First-principles data

Calculations on gold at the mercury position (Au_Hg) (site 3 of 5) in Hg₅CdTe₆ (P1, No. 1) (site fraction 1/10) with MACE-MPA-0 (machine-learned potential) yield a substitution energy of 0.22 eV.
Calculations on iridium at the niobium position (Ir_Nb) in monoclinic indium niobate (site fraction 1/4) with HSE yield a computed widest gap near the Fermi level of 1.440 eV, a computed gap between filled and empty levels of 1.440 eV, a net spin moment of the cell of 2 μB and a largest spin moment on one atom of 0.971 μB.
Calculations on CrV₈ (I4/mmm, No. 139) with MACE-MPA-0 (machine-learned potential) yield a formation energy of -0.02 eV/atom.
With DFT-LDA, we obtain for In3Al2B3P8 (P222) (remark: doubtful: it includes the strain energy of another functional's geometry) a formation energy of -0.12 eV/atom.
With vdW-DF3-opt2, we obtain for Al4P3N (Pm-3m) (remark: doubtful: the cell and its end members may not have kept one structure) an energy of mixing from AlN and AlP in the Fm-3m structure of 378.4 meV/atom.
Calculations on oxygen at the nitrogen position (O_N) (site 2 of 2) in B₃N₂As (R32, No. 155) (x_O = 25%) with rVV10 yield a density of states within about 0.4 eV of the Fermi level of 0.173 states/eV per atom.
Calculations on the (101̄0) facet of SnIrSc (P6̄2m, No. 189) (13.0-Å-thick slab) with GGA-PBEsol yield a density of states within about 0.2 eV of the Fermi level of 0.586 states/eV per atom.
With r²SCAN, we obtain for the (101̄0) facet of RhRu (P3̄m1, No. 164) (9.3-Å-thick slab) a computed band gap of 0.00 eV.
With GGA-PBEsol, we obtain for sulfur at the tellurium position (S_Te) in AgNi₂Te₃ (P3̄m1, No. 164) (site fraction 1/18) a density of states within about 0.4 eV of the Fermi level of 0.404 states/eV per atom.
With r²SCAN, we obtain for manganese at the silver position (Mn_Ag) in AgK₂As (Cmcm, No. 63) (x_Mn = 12.5%) a net spin moment of the cell of 4 μB and a largest spin moment on one atom of 3.893 μB.
With rev-vdW-DF2, we obtain for the (10-10) surface of La3RhAl3Sn2 (P-62m) (6.4 Å film) a work function of 3.43 eV.
Calculations on Ga₄Au₃Sr (P4/mmm, No. 123) with GGA-PBEsol yield a density of states within about 0.4 eV of the Fermi level of 0.363 states/eV per atom.
With GGA-PBEsol, we obtain for a neutral vacant tellurium site (Va_Te) in Cs₂TeCl₄I₂ (I4/m, No. 87) (36 atoms per supercell, pure elements as reference) a formation energy of 3.42 eV.
Calculations on tantalum at the tin position (Ta_Sn) in Cr3Si-type SnMo₃ (site fraction 1/8) with optB88-vdW (remark: doubtful: it includes the strain energy of another functional's geometry) yield a substitution energy of -0.78 eV.
With GGA-PBEsol, we obtain for pyrite iridium oxide a density of states within about 0.4 eV of the Fermi level of 0.613 states/eV per atom.
Calculations on the (110) surface of Au2AgZn (P4/mmm) (4.2 Å film) with BEEF-vdW (remark: doubtful: it includes the strain energy of another functional's geometry) yield a surface energy of 0.69 J/m2.
In experiments on undoped Fe2O3 (hematite, R-3c), the band gap is 2.2 eV (direct). With r2SCANh, we obtain for nickel at the iron position (Ni_Fe) in Rh2O3(II)-type ferric oxide (site fraction 1/16) (remark: doubtful: the run may have ended in a false, metastable or unconverged electronic or spin state) a computed widest gap near the Fermi level of 1.198 eV, a computed gap between filled and empty levels of 1.198 eV, a net spin moment of the cell of 52 μB and a largest spin moment on one atom of 4.105 μB.
Calculations on the (112̄0) facet of WSiC₂ (R3m, No. 160) (7.7-Å-thick slab) with r²SCAN yield a work function of 4.59 eV.
With PBEsol+DMFT, we obtain for iridium at the platinum position (Ir_Pt) in AlPtMnTi (F4̄3m, No. 216) (site fraction 1/8) a largest lasting moment of a d shell in the paramagnet of 1.988 μB and a largest instantaneous moment of a d shell of 2.545 μB.
With GGA-PBEsol, we obtain for tungsten at the molybdenum position (W_Mo) in Al₂Mo₃Ti₃ (R32, No. 155) (site fraction 1/12) a density of states within about 0.4 eV of the Fermi level of 1.087 states/eV per atom.
Calculations on TiRu4Si2Ge (Pmmm) with DFT-LDA yield a computed band gap of 0.00 eV.
With r²SCAN, we obtain for tantalum at the niobium position (Ta_Nb) in A15 Nb₃Si (Pm3̄n, No. 223) (site fraction 1/24) a substitution energy of 0.15 eV.
Calculations on a neutral vacant platinum site (Va_Pt) in PtRu₂Ta (P4/mmm, No. 123) (32 atoms per supercell, pure elements as reference) with PET-OMat-S (machine-learned potential) yield a formation energy of 3.73 eV.
Calculations on Hg substituting for In in RhCu2In (P4/mmm) (1 in 8) with BEEF-vdW (remark: doubtful: it includes the strain energy of another functional's geometry) yield a substitution energy of 1.03 eV.
Calculations on the (010) facet of NiCs₂Po₂ (Immm, No. 71) (4.2-Å-thick slab) with HSE12 yield an ionization energy of 3.71 eV.
Calculations on V7Mo (R-3m) with r²SCAN yield a density of states within about 0.4 eV of the Fermi level of 1.431 states/eV per atom.
With PBEsol+SOC, we obtain for the (110) facet of PtCo₂ (I4/mmm, No. 139) (3.7-Å-thick slab) a density of states within about 0.2 eV of the Fermi level of 1.372 states/eV per atom, a largest spin moment on one atom of 1.904 μB and a largest orbital moment on one atom, in size of 0.118 μB.
With GGA-PBEsol, we obtain for neutral boron in an interstitial position (Bᵢ) in PtY₈Se₃S₄ (R3̄m, No. 166) (32 atoms per supercell, pure elements as reference) a formation energy of 2.52 eV.
With HSE, we obtain for the (110) surface of TiV2Ru (F-43m) (4.2 Å film) a computed band gap of 0.00 eV.
Calculations on Co₃FeGe (Cmcm, No. 63) with HSE03 yield a density of states within about 0.2 eV of the Fermi level of 0.227 states/eV per atom, a spin polarisation near the Fermi level of 12.43 % and a largest spin moment on one atom of 3.199 μB.
With PET-OMAD-S+D3(BJ) (machine-learned potential), we obtain for NbTaRb₆Se₆Te₂ (Cm, No. 8) a shear modulus (Hill average) of 8.79 GPa, a Young's modulus (Hill average) of 22.80 GPa, a highest zone-centre vibration of the computed cell of 323.6 cm⁻¹, an energy of mixing from Rb3NbSe3Te and Rb3TaSe3Te in the Cmc21 structure of -0.016 meV/atom, a Poisson's ratio (Hill average) of 0.296 and a longitudinal speed of sound in a polycrystal of 2.554 km/s.
Calculations on the (110) facet of Ir₃VTi₂ (P4/mmm, No. 123) (8.0-Å-thick slab) with r²SCAN yield a surface energy of 2.60 J/m2.